Simulation summary

Crystal & Symmetry & Case & Theory & Remark & Heat of formation [eV/atom] \\
\hline
HgZn3Se4 & Pmn21 & - & DFT (PBEsol) & - & -0.54 \\
Ga$_3$In$_3$NP$_4$As & P1 & - & r2SCAN meta-GGA & - & -0.36 \\
BiGaO3 & P21/c & - & SevenNet-0 (machine-learned potential) & - & -1.54 \\
Pb$_2$Sr$_7$BaTe$_{10}$ & Amm2 & - & DFT (PBEsol) & - & -1.45 \\
Ga$_2$Al$_3$N$_3$As$_2$ & C2 & - & PET-MAD-S 1.6 (machine-learned potential) & - & -0.66 \\
Sb$_2$Te$_5$ & C2/m & - & optB86b-vdW & doubtful: it includes the strain energy of another functional's geometry & 0.04 \\
Mo$_5$V$_4$ & C2/m & - & vdW-DF2 & - & -0.12 \\
AgLaCaSe$_3$ & P2$_1$/m & - & r2SCAN+SOC & doubtful: it includes the strain energy of another functional's geometry & -1.72 \\
GeSiC & Cm & - & r2SCAN meta-GGA & - & 0.37 \\
NbTa$_2$Se$_6$H$_3$ & Cm & - & PET-MAD-S 1.6+D3(BJ) (machine-learned potential) & - & -0.80 \\
SrRbSb & P4/nmm & - & vdW-DF2 & - & -0.95 \\
Pt$_2$RuZr$_6$Si$_6$ & Immm & - & r2SCAN meta-GGA & - & -1.05 \\
Ni$_2$CoSr & R-3m & - & mBEEF & doubtful: it includes the strain energy of another functional's geometry & -0.04 \\
TiTa$_3$C$_4$ & I4/mmm & - & TM & doubtful: it includes the strain energy of another functional's geometry & -0.81 \\
CsOsNO3 & Pnma & - & HSE06 hybrid DFT & - & -0.86 \\
GeSi$_8$C & R3m & - & optB88-vdW & doubtful: it includes the strain energy of another functional's geometry & 0.21 \\
scandium oxide chloride (ScOCl) & Pmmn & two-dimensional crystal, 1L nanosheet & r2SCAN+D3(BJ) & - & -3.29 \\
Ni$_4$FeHf & R3m & - & rVV10 & doubtful: it includes the strain energy of another functional's geometry & -0.27 \\
Al$_4$GaFe$_5$ & P4/mmm & - & DFT (PBEsol) & - & -0.31 \\
MnTe2S6 & C2/m & sheet, 1 layer & r2SCAN meta-GGA & doubtful: it includes the strain energy of another functional's geometry & -0.18 \\
La$_8$As$_5$S$_3$ & R-3m & - & HSE06 hybrid DFT & - & -2.06 \\
CrTe2I & C2/m & sheet, 1 layer & MACE-MPA-0+D3(BJ) (machine-learned potential) & - & -0.25 \\
Sc$_4$AsTe$_3$Se & Cm & - & HSE06 hybrid DFT & - & -1.47 \\
WMo2Se4Te2 & Cm & - & r2SCAN+D3(BJ) & - & -0.53 \\
MoNb$_3$N$_4$ & P-6m2 & - & PET-OMat-S (machine-learned potential) & - & -0.84 \\
AgBS$_2$ & C2/c & - & DFT (PBEsol) & - & -0.27 \\
ZnPb$_3$STe$_2$Se & Pm & - & PET-OMAD-S (machine-learned potential) & - & -0.38 \\
ZnBa$_2$NAs & P2$_1$/m & - & BEEF-vdW & doubtful: it includes the strain energy of another functional's geometry & -0.79 \\
Pd$_2$CoHf$_6$ & Amm2 & - & r2SCAN+rVV10 & doubtful: it includes the strain energy of another functional's geometry & -0.33 \\
Ti3V2N4 & C2/m & - & r2SCAN meta-GGA & - & -1.63 \\
AlPd$_2$Sr & Pmmn & - & MACE-MPA-0 (machine-learned potential) & - & -0.76 \\
HfGe2BiO8 & I-4m2 & - & r2SCAN+D3(BJ) & - & -2.10 \\